First-principles data

With r²SCAN, we obtain for GdY2Cd3 (P4/mmm) an E_form of -0.4 eV atom⁻¹.
With GGA-PBE, we obtain for BaLaPt (Cmcm) an E_form of -0.7 eV atom⁻¹.
With r²SCAN, we obtain for Li2Ca3S4 (R-3m) an E_form of -2.1 eV atom⁻¹.
With r²SCAN, we obtain for Sr3ErCrO6 (R-3c) an E_form of -3.1 eV atom⁻¹.
Calculations on CaCoAlO4 (P21/m) with r²SCAN yield an E_form of -2.6 eV atom⁻¹.
With r2SCAN+rVV10, we obtain for YBiO4 (P2/c) an E_form of -2.3 eV atom⁻¹.
With r²SCAN, we obtain for Ti2BCl2 (R-3m) an E_form of -1.5 eV atom⁻¹.
Calculations on KCuZrS3 (Cmcm) with r²SCAN yield an E_form of -1.5 eV atom⁻¹.